Computed values

With vdW-DF2, we obtain for Pd₃PtNi₄Sn₈ (space group I4mm) a volume of 21.5 Å³ per atom.